Compound & Space group & Case & Theory & Formation energy [eV] \\
\hline
BaYB12 & P4/mmm & neutral B vacancy (site 1 of 3), 28-atom cell, from the pure elements & r²SCAN+rVV10+SOC & 4.42 \\